DFT results

| Crystal | System | Theory | Remark | Site-to-site standard deviation of the initial-state zinc 1s core-level shift [eV] | Minimum minus mean Zn 1s binding energy in the initial-state approximation [eV] | Maximum initial-state Zn 1s binding-energy shift relative to the mean over these atoms [eV] |
|---|---|---|---|---|---|---|
| amorphous Ga-Zn oxide (Ga:Zn = 2:1) | 24 Zn atoms, defect-free, quenched sample 4 | DFT-r2SCAN | not checked against measurements; a learned potential made the glass | 0.39 | -0.87 | 0.71 |
| amorphous In-Ga-Zn oxide (In:Ga:Zn = 1:3:2) | 24 Zn atoms, defect-free, quenched sample 6 | DFT-r2SCAN | not checked against measurements; a learned potential made the glass | 0.21 | -0.39 | 0.51 |